First-principles data

crystal, space group, theory, lowest zone-center optical phonon frequency (negative if imaginary) [cm-1]
Mg1 O3 Ti1, "Cmc21, No. 36", MACE-MPA-0 (machine-learned potential), -92.94